[rVV10] TaSn2S4Se2 (space group Cm), isolated sheet, 2L (remark: doubtful): vacuum work function = 5.51 eV